Simulation summary

At the r²SCAN ΔSCF on r²SCAN+rVV10 geometries level, an N atom (in C4H13N2Si; bonded to 2 C and Si; one of 2 alike) of reacted SiH(NMe2)3 (split into C4H13N2Si (on O) and C2H6N (on Si)) on dried amorphous SiO2, with strained, exposed Si and 1.4 free OH per nm² (coverage 0.69 per nm²) (remark: its lab check passed, but had no case like this; one small patch, and a learned potential made the glass; the surface is metastable, as it has a lower form; other products may be lower) shows a core-level N 1s binding energy (from the vacuum level of the adsorbate-free surface, calibrated to one measured line) of 404.14 eV.
According to r²SCAN ΔSCF on r²SCAN+rVV10 geometries, a surface N atom (bonded to 2 H and Si, and to Hf of the adsorbate; 0.1 Å above the adsorbate-free surface's top heavy atom) beside the adsorbed product of the step N-Hf(NEtMe)3* + NH3 → N-Hf(NH2)(NEtMe)2* + HNEtMe (earlier: Hf(NEtMe)4 binds at N-H and loses NEtMe as HNEtMe) on β-Si$_3$N$_4$(0001) termination carrying 6.0 NH$_2$ + 6.0 NH per nm² (at a coverage of 0.67/nm²) (remark: its lab check passed, but had no case like this; the product may have lower forms) has a core-level N 1s binding energy (from the vacuum level of the adsorbate-free surface, calibrated to one measured line) of 402.62 eV, a core-level N 1s binding-energy shift (relative to the substrate's own line) of 2.20 eV, an initial-state part of the N 1s shift (relative to the substrate's own line) of 1.46 eV and a final-state (screening) part of the N 1s shift (relative to the substrate's own line) of 0.74 eV.